Calculated properties

According to PBEsol ΔSCF on r2SCAN geometries, a ruthenium-for-zinc substitution (Ru_Zn) in wurtzite zinc oxide (P6_3mc) (charge +2, atom: O with 1 Ru at 1.89 Å and 3 Zn at 2.05 to 2.11 Å, 1.9 Å from the defect) (remark: such values missed their lab check) has an O 1s core-level shift (CLS) referenced to the ideal bulk crystal of 1.49 eV.

According to optB88-vdW//rev-vdW-DF2, the reaction 2 Al(CH3)3(g) + 5 MoO2Cl2(g) → Mo(s) + 4 MoOCl2(g) + 2 AlCl(g) + 6 CO(g) + 9 H2(g) (remark: this method missed its lab check, putting depositions too far uphill) has an electronic contribution to the reaction energy of 19.85 eV, a thermodynamic driving force as ΔG of reaction at 200 °C, each gas at 1 bar of 8.95 eV, a thermodynamic driving force as ΔG of reaction at 300 °C, each gas at 1 bar of 7.07 eV and a thermodynamic driving force as ΔG of reaction at 400 °C, each gas at 1 bar of 5.19 eV.

According to scalar-relativistic r2SCAN, an isolated Kr⁰–Ag⁰ atom pair (lowest electronic state found, interaction energy divided by the bare nuclear Coulomb repulsion) (remark: not checked against measurements) has a screening function at r = 1.3 Å of 0.00280, a screening function at r = 1.4 Å of 0.00200, a screening function at r = 1.5 Å of 0.00142, a screening function at r = 1.6 Å of 0.00101, a screening function at r = 1.8 Å of 0.000501 and a screening function at r = 2 Å of 0.000247.

At the r2SCAN+rVV10 level, non-polar orthorhombic HfO2 (space group Pbcn) doped with 3.12 cat.% Ba and charge-balanced by oxygen vacancies on 1.56% of oxygen sites (lattice-matched to the polar phase's (001) plane under -2% biaxial strain, own minimum-energy orientation, cation disorder from a single Hf31BaO63 SQS) shows an average QTAIM atomic charge of Ba of 1.55 e, an average QTAIM atomic charge of Hf of 2.73 e and an average QTAIM atomic charge of O of -1.37 e.

According to transition-state theory on r2SCAN+rVV10, (cyclopentadienyl)tris(dimethylamido)hafnium adsorbed on a full inhibitor layer of bis(dimethylamino)dimethylsilane (bound by SiMe2(NMe2)2 → SiC6H17N2* + ½ H2; 1.9 per nm²) on bare Ru(0001) (1.57 nm² cell) (remark: not checked against measurements; with estimated vibrations) has an Arrhenius activation energy Ea,des for desorption of the intact molecule, T = 250 °C of 0.68 eV, a log10 of the frequency factor for molecular desorption in s⁻¹ at 250 °C of 19.1, a log10(k_des/s⁻¹) for molecular desorption at 150 °C of 10.9 and a log10(k_des/s⁻¹) for molecular desorption at 250 °C of 12.5.

At the r2SCAN ΔSCF level, boron in an interstitial position (B_i) in zinc-blende SiGe (an ordered alloy, charge +1, atom: Si with 1 B at 2.02 Å, 3 Si at 2.56 to 2.57 Å and 3 Ge at 2.58 Å, part of the defect) (remark: such values missed their lab check; one k-point can split like atoms by about 0.3 eV; the frozen core may make Si's shifts 10 to 20% too large) shows a Si 2p core-level shift (CLS) referenced to the ideal bulk crystal of 1.09 eV, a Si 2p initial-state CLS vs. defect-free bulk of 0.97 eV and a core-hole screening component of the silicon 2p XPS chemical shift vs. the defect-free crystal of 0.12 eV.

At the ωB97M-V with measured sublimation enthalpies level, the reaction Ir(cod)Cp(g) + 13 HCOOH(g) → Ir(s) + 26 CO(g) + 43/2 H2(g) (cod: 1,5-cyclooctadiene) (remark: this method missed its lab check) shows a reaction enthalpy ΔH at T = 298 K of 20.30 eV.

At the r2SCAN-D4/SMD//B3LYP-D4 level, the aqueous-phase Si-Si bond-breaking reaction of HF with SiH(GeH3)(SiH3)-SiH3 (a model compound for SiGe) (3 additional explicit water molecules, 1 M etchant, associative mechanism) (remark: this method missed its lab check; the change with temperature is unreliable) shows a log10 of the Eyring rate constant per bond (s⁻¹) at 80 °C and 1 M etchant of -6.5.